Calculated properties

BaInAs (space group I4$_1$md, No. 109) | PBE (remark: doubtful: it includes the strain energy of another functional's geometry) | ΔH$_f$: -0.66 eV per atom
ScTaIn2As2 (space group F222) | PBE+SOC (remark: doubtful: it includes the strain energy of another functional's geometry) | ΔH$_f$: -0.16 eV per atom
CuGaSeTe (space group P$\bar{6}$m2, No. 187) | LDA (remark: doubtful: it includes the strain energy of another functional's geometry) | ΔH$_f$: -0.15 eV per atom
TaCoCuAl (space group P4mm, No. 99) | PBE | ΔH$_f$: -0.25 eV per atom
CuIn (space group Pm$\bar{3}$m, No. 221) | PBEsol (remark: doubtful: it includes the strain energy of another functional's geometry) | ΔH$_f$: 0.16 eV per atom
Ni2AuIn3 (space group Cmmm) | LDA | ΔH$_f$: -0.24 eV per atom
Ge$_4$SSe$_3$ (space group Pm, No. 6) | rev-vdW-DF2 | ΔH$_f$: -0.27 eV per atom
Ga$_4$Al$_3$N$_4$As$_3$ (space group Cm, No. 8) | LDA (remark: doubtful: it includes the strain energy of another functional's geometry) | ΔH$_f$: -0.57 eV per atom
HfWS$_4$ (space group C2/m, No. 12) | rev-vdW-DF2 | ΔH$_f$: -1.13 eV per atom
ZrPtNi$_2$Si$_4$ (space group Pm, No. 6) | PBE (remark: doubtful: it includes the strain energy of another functional's geometry) | ΔH$_f$: -0.45 eV per atom
BaHg$_2$SnO$_5$ (space group P3m1, No. 156) | LAK (remark: doubtful: it includes the strain energy of another functional's geometry) | ΔH$_f$: -0.96 eV per atom
SnSi$_2$Ge$_3$ (space group Cm, No. 8), ordered Cm structure | PBEsol (remark: doubtful: it includes the strain energy of another functional's geometry) | ΔH$_f$: 0.06 eV per atom
Ti$_3$PtSi$_4$ (space group Pm, No. 6) | SCAN (remark: doubtful: it includes the strain energy of another functional's geometry) | ΔH$_f$: -0.62 eV per atom
CdPbSSe (space group P3m1, No. 156) | PET-OMAD-S+D3(BJ) (machine-learned potential) | ΔH$_f$: -0.39 eV per atom
Zr2RhAuSn2 (space group R3m) | r2SCAN (remark: doubtful: it includes the strain energy of another functional's geometry) | ΔH$_f$: -0.83 eV per atom
MoSn (space group P2$_1$3, No. 198) | r2SCAN | ΔH$_f$: 0.28 eV per atom
Zr$_2$TaCo$_3$ (space group Cm, No. 8) | WC (remark: doubtful: it includes the strain energy of another functional's geometry) | ΔH$_f$: -0.16 eV per atom
HfP$_2$S$_6$ (space group Fdd2, No. 43) | LAK (remark: doubtful: it includes the strain energy of another functional's geometry) | ΔH$_f$: -0.86 eV per atom
In3GaAl2N6 (space group P3m1) | MACE-MPA-0+D3(BJ) (machine-learned potential) | ΔH$_f$: -0.55 eV per atom
ScInS$_2$Se (space group P2/m, No. 10) | MACE-MPA-0 (machine-learned potential) | ΔH$_f$: -0.98 eV per atom
Sr2ZrTiO6 (space group P4/mmm) | SevenNet-l3i5 (machine-learned potential) | ΔH$_f$: -3.15 eV per atom
Bi$_3$ScO$_6$ (space group P3m1, No. 156) | SevenNet-0 (machine-learned potential) | ΔH$_f$: -1.70 eV per atom
SnSiGe2 (space group Pmm2) | PBEsol | ΔH$_f$: 0.08 eV per atom
Sc$_2$GaAlSe$_6$ (space group R3, No. 146) | PBEsol | ΔH$_f$: -1.14 eV per atom
ferroelectric LiNbO3 (space group R3c) | PBE (remark: doubtful: it includes the strain energy of another functional's geometry) | ΔH$_f$: -2.59 eV per atom [measured: formation enthalpy -1365.2 kJ/mol (hexagonal, 298 K)]
Y$_3$Sc$_2$GaN$_6$ (space group Cm, No. 8) | r2SCAN | ΔH$_f$: -1.70 eV per atom
cubic ScPb$_2$TaO$_6$ (space group Fm$\bar{3}$m, No. 225) | WC | ΔH$_f$: -2.60 eV per atom
Ti$_2$HfCN$_2$ (space group I4/mmm, No. 139) | PBEsol | ΔH$_f$: -1.58 eV per atom
Bi3As5O12 (space group P1) | LDA | ΔH$_f$: -1.22 eV per atom
Sn$_3$Si$_5$C$_4$Ge$_4$ (space group Pm, No. 6) | PET-OMat-S (machine-learned potential) | ΔH$_f$: 0.39 eV per atom
GaSbSeTe$_2$ (space group R3m, No. 160) | r2SCAN+rVV10 (remark: doubtful: it includes the strain energy of another functional's geometry) | ΔH$_f$: -0.23 eV per atom
NbVN$_2$ (space group P$\bar{6}$m2, No. 187) | WC (remark: doubtful: it includes the strain energy of another functional's geometry) | ΔH$_f$: -1.30 eV per atom